First-principles data

| Compound | Space group | Functional | Bader partial charge averaged over Y sites [e] | Bader partial charge averaged over Cl sites [e] | Bader partial charge averaged over F sites [e] |
|---|---|---|---|---|---|
| YClF2 | Cmcm | r2SCAN | 2.37 | -0.74 | -0.81 |